Computed values

- WMoS3O (No. 44): r²SCAN (remark: doubtful: the cells may differ in a second way, such as a distortion that only some of them made, so their differences needn't come from the stated change) density of states within about 0.4 eV of the Fermi energy 0.508 states/eV per atom, relative energy vs. Amm2 ordering 32.44 meV per atom
- ordered W0.75Mo0.25Ge0.25Si1.75 (No. 8), +2.4% equibiaxial strain in (001), other strain components zero: GGA-PBEsol density of states within about 0.4 eV of the Fermi energy 0.172 states/eV per atom, energy difference ΔE with respect to the unstrained lattice 25.90 meV per atom, mean in-plane stress (negative in compression) 12.14 GPa
- dicobalt germanide (No. 62), -1% (010) biaxial strain: vdW-DF2 density of states within about 0.4 eV of the Fermi energy 0.968 states/eV per atom, electron spin polarization in an energy window around E_F -22.45 %, highest spin magnetic moment among all atomic sites 0.647 μ_B
- Si6CGe5 (No. 156), -1.5% (0001) biaxial strain: LDA density of states within about 0.4 eV of the Fermi energy 0.086 states/eV per atom
- ordered W0.25Mo0.75Te2 (No. 6): r2SCAN+rVV10 density of states within about 0.4 eV of the Fermi energy 0.305 states/eV per atom
- Ge2SbAlTe5 (No. 156), P3m1-ordered, unlike-pair fraction 40%: rev-vdW-DF2 density of states within about 0.4 eV of the Fermi energy 0.194 states/eV per atom, relative energy vs. the P3m1 ordering with 20% heteroatomic pairs 10.05 meV per atom
- tantalum carbide (No. 156), at 6 GPa: GGA-PBE density of states within about 0.4 eV of the Fermi energy 0.388 states/eV per atom
- MoV3O8 (Cm), at 12 GPa: r²SCAN density of states within about 0.4 eV of the Fermi energy 0.359 states/eV per atom